Computed values

- α-cristobalite SiO2(101) with 4.9 single silanols per nm², one impact of a neutral 50 eV Ar atom, incident along the normal, aimed at a point 0.1 Å from the highest Si atom, on a line that passes 0.87 Å from O at the top and 1.68 Å from H 0.1 Å above the top, slab at 0 K, depths below the host's highest atom, negative above it: r2SCAN molecular dynamics (remark: one trajectory, not a mean) distance from the projectile to its nearest atom (at 27.4 fs) 1.59 Å, distance from the projectile to its nearest atom (at 37 fs) 1.85 Å, distance from the projectile to its nearest atom (at 65.1 fs) 3.07 Å, distance from the projectile to its nearest atom (at 91.9 fs) 2.87 Å, distance from the projectile to its nearest atom (at 133.4 fs) 2.97 Å, distance from the projectile to its nearest atom (at 161 fs) 3.53 Å
- Si(111):H (one H per top Si atom) after exchange of 5.2 H per nm² for F, one impact of a neutral 25 eV Ar atom, incident along the normal, aimed at a point 0.1 Å from the highest Si atom, on a line that passes 0.10 Å from H 1.5 Å above the top and 0.10 Å from Si at the top, slab at 0 K, depths below the host's highest atom, negative above it: r2SCAN molecular dynamics (remark: one trajectory, not a mean) distance from the projectile to its nearest atom (at 1.2 fs) 2.95 Å, distance from the projectile to its nearest atom (at 7.1 fs) 2.31 Å, distance from the projectile to its nearest atom (at 13 fs) 1.74 Å, distance from the projectile to its nearest atom (at 19 fs) 1.34 Å, distance from the projectile to its nearest atom (at 22.2 fs) 1.26 Å, distance from the projectile to its nearest atom (at 26.6 fs) 2.02 Å
- fluorinated monoclinic HfO2(-111), with 18.3 F per nm², one impact of a neutral 5 eV F atom, incident along the normal, aimed at a point 0.1 Å from the highest Hf atom, on a line that passes 0.54 Å from F 1.8 Å above the top and 0.10 Å from Hf at the top, slab at 0 K, depths below the host's highest atom, negative above it: r2SCAN molecular dynamics (remark: one trajectory, not a mean) distance from the projectile to its nearest atom (at 73.8 fs) 2.37 Å, distance from the projectile to its nearest atom (at 92.6 fs) 1.84 Å, distance from the projectile to its nearest atom (at 121 fs) 2.21 Å, distance from the projectile to its nearest atom (at 148 fs) 1.82 Å, distance from the projectile to its nearest atom (at 190 fs) 2.17 Å, distance from the projectile to its nearest atom (at 229 fs) 1.94 Å